[r²SCAN] RuFeTiGe (No. 216), evaluated at temperature T = 300 K: median free path (heat carriers) = 36 nm, median speed (heat carriers) = 3.2 km/s, median lifetime (heat carriers) = 12 ps
[r2SCAN+U] FeMnMg30O32 (No. 47), evaluated at temperature T = 300 K: median free path (heat carriers) = 200 nm, median speed (heat carriers) = 6.1 km/s, median lifetime (heat carriers) = 35 ps
[r²SCAN] AlNaK2H6 (No. 225), evaluated at temperature T = 300 K: median free path (heat carriers) = 23 nm, median speed (heat carriers) = 3.3 km/s, median lifetime (heat carriers) = 8.1 ps
[r2SCAN+U] LaNiTeO6 (C2), at 300 K: median free path (heat carriers) = 26 nm, median speed (heat carriers) = 3.0 km/s, median lifetime (heat carriers) = 8.4 ps